Simulation summary

formula & case & method & remark & result \\
\hline
gas-phase reaction AlMe2(OEt) → AlMe(OEt) + Me & - & a collision-limit estimate on ωB97M-V//PBE0-D3(BJ) & not checked against measurements & log10 of an upper bound on the high-pressure rate constant in s⁻¹ (200 °C) -21.3; log10 of an upper bound on the high-pressure rate constant in s⁻¹ (300 °C) -14.5; log10 of an upper bound on the high-pressure rate constant in s⁻¹ (400 °C) -9.7 \\
amorphous Ga-Zn oxide (Ga:Zn = 2:1) & O atom (neighbours Ga at 1.83 Å (which has 3 O), Zn at 2.10 Å (4 O), Ga at 2.11 Å (5 O), Zn at 2.11 Å (4 O); 3.21 Å from the defect) at an O vacancy (charge +1; the missing O was bonded to 3 Ga; nearest metals Ga at 1.5 Å, Ga at 2.0 Å, Ga at 2.9 Å, Zn at 3.4 Å and Ga at 3.5 Å) & r2SCAN & a learned potential made the glass; this form is never the stable one in HSE06 & net s spin on the atom (in its PAW sphere) 0.004 electrons; net p spin on the atom (in its PAW sphere) 0.097 electrons \\
isolated neutral Pt–Pb atom pair & lowest electronic state found, classical scattering by the repulsive part of the potential, Pt striking Pb at rest, by laboratory energy & scalar-relativistic r2SCAN & not checked against measurements & nuclear stopping cross section (at 194 eV) 592 eV Å²; nuclear stopping cross section (at 582 eV) 1190 eV Å²; nuclear stopping cross section (at 1942 eV) 2340 eV Å²; nuclear stopping cross section (at 5825 eV) 4050 eV Å² \\
gallium arsenide & Ga-site P (P_Ga), charge +2, atom: P with 4 As at 2.38 Å, part of the defect & r2SCAN ΔSCF & such values missed their lab check, which had only other elements; the reference defect: metastable, as the same atoms form a lower defect; one k-point can split like atoms by about 0.3 eV; less sure, as charge may have moved towards the hole & core-level P 2p binding-energy shift (relative to P on Ga's site at charge 0) 1.83 eV; final-state (screening) part of the P 2p shift (relative to P on Ga's site at charge 0) -0.07 eV \\